At the scalar-relativistic LDA level, the Cs–Os pair (neutral atoms, isolated) (lowest-energy electronic solution found, vs. two non-interacting atoms) (remark: not checked against measurements; lacks spin-orbit coupling, which matters here) shows a V(r = 2 Å) of 0.692 eV, a V(r = 2.2 Å) of -1.079 eV, a V(r = 2.4 Å) of -1.948 eV and a V(r = 2.6 Å) of -2.215 eV.

At the LAK on r2SCAN geometries level, Be-doped GaAs (F-43m, 8.1×10²⁰ cm⁻³, 3.7% of Ga sites substituted) (periodically repeated neutral dopants, lattice constants fixed at the undoped r2SCAN values, no SOC) (remark: the same calculation in HSE06 missed its lab check) shows a calculated band gap change of the undoped host at the same hole concentration in a jellium background of 0.000 eV, an upward shift of the absorption onset energy (pristine host, same hole density, uniform neutralising background) of 0.453 eV, an optical effective mass m*_opt of the dopant-free host with as many holes and a uniform neutralizing background of 0.433 m_e and an unscreened plasma energy of the undoped host at the same hole concentration with a jellium background of 1.61 eV.